Crystal; Case; Method; Remark; log₁₀ gas permeability in mol·m/(m²·s·Pa), that cell, dilute limit, 25 °C; log₁₀ gas permeability in mol·m/(m²·s·Pa), that cell, dilute limit, 200 °C; log₁₀ gas permeability in mol·m/(m²·s·Pa), that cell, dilute limit, 400 °C
amorphous SiN:H containing 20 at.% hydrogen (modeled as Si44N62H26); one triplet O2 molecule, diffusion bottleneck in one simulation cell, ring of 8 Si + 8 N, center 1.37 Å from the nearest unperturbed host atom, closest contact d(O–H) = 1.90 Å; transition-state theory on r²SCAN+rVV10; "not checked against measurements; the glass is a bond-switching model; the search can miss sites where the gas takes an electron or reacts; for the intact gas, which may also react with the glass; uncertain by an order of magnitude or more; a real film may be far more permeable"; -42.6; -32.7; -27.6